First-principles data

SnW(PO4)2 [C2/m] was studied in r2SCAN+U, where its magnetic moment per atom equals 0.00 μB per atom.

Mn2RhN [R-3m] was studied in r²SCAN, where its free-carrier plasma energy without interband screening equals 4.04 eV, its energy of the lowest plasmon mode equals 10.32 eV, its Q_LSP (−ε′/ε″) at 633 nm equals 0.26, its solar absorptivity of the opaque material equals 36 %, its luminous transmittance of a 10 nm thick film equals 26 % and its average interband ε₂ between 800 and 2500 nm equals 51.

Ca2CdSbP [Cmc21] was studied in r2SCAN+rVV10, where its electron effective mass me* along the a direction equals 0.17 m_e, its me* along c equals 1.1 m_e and its electron effective mass along b equals 1.5 m_e.

FeNi2Al4 [R-3m] was studied in r²SCAN, where its elastic constant C11 equals 260 GPa, its elastic constant C12 equals 87.1 GPa, its elastic constant C13 equals 69.0 GPa, its elastic constant C33 equals 277 GPa, its elastic constant C44 equals 91.3 GPa and its elastic constant C14 equals -4.8 GPa.

Within r2SCAN+rVV10, NpTe2Br2 [C2/m] is found to have a hole eff. mass (2° from [101]) of 1.3 m_e, a hole eff. mass (3° from [10−1]) of 5.0 m_e and a b-axis hole effective mass of 7.6 m_e.

Within r2SCAN+rVV10, C28H20N4O10 [P-1] is found to have a hole mass mh at 6° off the b-axis of 9.6 m_e and an effective hole mass along a direction tilted 21° from the normal to the a–b plane of 26 m_e.

K2UPu2Se6 [C2/m] was studied in r2SCAN+rVV10, where its energy above hull (E_hull) equals 18 meV/atom, its cohesive energy equals 4.60 eV atom⁻¹, its density equals 5.99 g cm⁻³ and its E_form (SOC) equals -1.725 eV atom⁻¹.

Within HSE06, Na2Ce2NpS6 [C2/m] is found to have a computed direct gap Eg^dir of 2.30 eV.

Within r²SCAN, ScMg14In [P4/mmm] is found to have a D(EF) of 0.57 per eV per atom.

Within r2SCAN+rVV10, C9H19Br2N3O5Pt [P-1] is found to have an average volume per atom of 9.8 Å^3/atom.

Y6InAl5 [Immm] was studied in r²SCAN, where its Vzz(In) equals 0.25 ×10²¹ V/m², its indium electric field gradient (EFG) asymmetry parameter equals 0.54, its In quadrupolar coupling constant CQ (absolute value) equals 4.72 MHz and its highest-frequency In NQR line equals 0.768 MHz.

Y3MnCo8 [R3m] was studied in r²SCAN, where its orbital-resolved DOS at EF for Y 4d (eV⁻¹ per Y atom) equals 0.38, its orbital-resolved DOS at EF for Mn 3d (eV⁻¹ per Mn atom) equals 0.20 and its orbital-resolved DOS at EF for Co 3d (eV⁻¹ per Co atom) equals 0.92.